Formula	Case	Functional	Remark	Result
single Cr atom on freestanding h-BN monolayer with a 21.8° tilt grain boundary of pentagon-heptagon (5-7) pairs containing N-N bonds	at its most stable site	r2SCAN+rVV10	-	out-of-plane position relative to the sheet centre plane -1.91 Å; net Bader charge of Cr 1.10 e; Hirshfeld-partitioned spin magnetization on Cr 3.85 Bohr magnetons; M_tot 4 Bohr magnetons; nearest-neighbor Cr–N distance 1.85 Å
one Zn atom on free-standing monolayer 1H-MoS2 with two neighbouring S vacancies in the upper face	at the transition state for passing through	r2SCAN+rVV10	-	out-of-plane position relative to the sheet centre plane -0.81 Å; net Bader charge of Zn 0.37 e; Hirshfeld-partitioned spin magnetization on Zn 0.00 Bohr magnetons; M_tot 0 Bohr magnetons; nearest-neighbor Zn–S distance 2.12 Å; nearest-neighbor Zn–Mo distance 2.40 Å
single In atom on freestanding monolayer 1H-WSe2 with a V_W defect	adsorbed from below	r2SCAN+rVV10	this method missed its lab check	out-of-plane position relative to the sheet centre plane -3.66 Å
one chromium atom on an unsupported 1H-phase WSe2 monolayer with one selenium vacancy on the upper side	adatom arriving from the upper side, at its relaxed position	r2SCAN+rVV10	this method missed its lab check	out-of-plane position relative to the sheet centre plane 2.04 Å